First-principles data

r2SCAN run on GeIrSe [P21/c, monoclinic] finished: electron DOS effective mass = 1.8 m₀, 300 K effective density of conduction-band states N_C = 6.2e+19 per cm³, energy of the next conduction band above the lowest one = 0.00 eV, hole effective mass = 0.43 m₀, DOS effective mass m*_DOS (holes) = 0.50 m₀, effective density of states in the valence band at 300 K = 8.8e+18 per cm³